DFT results

| Formula | Symmetry | System | Theory | Remark | Shortest distance from Ge to its first shell of neighbours [Å] | Longest distance from Ge to its first shell of neighbours [Å] |
|---|---|---|---|---|---|---|
| GeSi2O6 | C222 | +2% uniaxial strain along [100], other dimensions held | PBE | doubtful | 1.766 | 1.766 |
| CaZrNi₄Ge₄ | C2/m, no. 12 | - | PBEsol | - | 2.284 | 2.462 |
| Pt₄Ni₄GeSi₇ | Pm, no. 6 | - | PBE | - | 2.427 | 2.710 |
| Sn₂Si₃C₄Ge | Cm, no. 8 | +3% (001) biaxial strain | r²SCAN | doubtful: the k-mesh, or the interpolation on it, may be too coarse | 2.281 | 2.369 |